Calculated properties

We ran PET-OMat-S (machine-learned potential) on Ta5VC6 [P-3m1] (uniaxial strain ∥ [11-20]: -1.5%) and found that its E(ε) − E(0) is 3.235 meV atom⁻¹ and its uniaxial stress (tension positive) is -6.428 GPa.
We ran GGA-PBEsol on Cd2HgS3 [I-4m2] (-1% biaxial strain in the (001) plane) and found that its E(ε) − E(0) is 0.767 meV atom⁻¹ and its mean in-plane stress (negative in compression) is -0.456 GPa.
When LiNbO3-type ZnGeO3 [R3c] ((10-10) in-plane biaxial strain of +1%) is calculated with rigid-ion Morse (force field), the E(ε) − E(0) is 2.573 meV atom⁻¹ and the mean in-plane stress (negative in compression) is 4.311 GPa.
We ran GGA-PBE on Na2OsO4 [P-62m] ((0001) in-plane biaxial strain of -2.4%) and found that its E(ε) − E(0) is 6.133 meV atom⁻¹ and its mean in-plane stress (negative in compression) is -3.091 GPa.
When Bi2Te2Se [R-3m] (-3% (0001) biaxial strain, out-of-plane dimension fixed) is calculated with GFN1-xTB (tight binding), the E(ε) − E(0) is 25.06 meV atom⁻¹ and the mean in-plane stress (negative in compression) is -5.102 GPa.
We ran MACE-MPA-0 (machine-learned potential) on Pb2HfTiO6 [I4/m] (uniaxial strain ∥ [100]: -1.5%) and found that its E(ε) − E(0) is 1.802 meV atom⁻¹ and its uniaxial stress (tension positive) is -2.888 GPa.
When a sheet of C (-1.2% biaxial strain in its plane) is calculated with DFT-LDA, the E(ε) − E(0) is 10.33 meV atom⁻¹ and the mean in-plane 2D stress (positive = tensile) is -5.318 N/m.
We ran DFT-LDA on Y3In3AlGaN8 [Cm] (uniaxial strain ∥ [001]: +1.2%) and found that its E(ε) − E(0) is 0.757 meV atom⁻¹ and its uniaxial stress (tension positive) is 1.520 GPa.
We ran rVV10 on ScGeSbTe4 [R3m] ((0001) in-plane biaxial strain of +2%) and found that its E(ε) − E(0) is 5.077 meV atom⁻¹ and its mean in-plane stress (negative in compression) is 1.284 GPa.
We ran GGA-PBEsol on Tl2BiSbSe4 [C2/m] ((010) in-plane biaxial strain of -2%) and found that its E(ε) − E(0) is 5.980 meV atom⁻¹ and its mean in-plane stress (negative in compression) is -1.716 GPa.
We ran rigid-ion Morse (force field) on SrCu2O2 [I41/amd] (+3% (001) biaxial strain, out-of-plane dimension fixed) (remark: doubtful: it relaxed to a cell whose proportions differ from the given one's by over 8%) and found that its E(ε) − E(0) is 8.233 meV atom⁻¹ and its mean in-plane stress (negative in compression) is 2.962 GPa.
We ran PET-OMat-S (machine-learned potential) on ordered Ga0.5Al0.5N [P3m1] ((0001) in-plane biaxial strain of -1.6%) and found that its E(ε) − E(0) is 7.745 meV atom⁻¹ and its mean in-plane stress (negative in compression) is -7.214 GPa.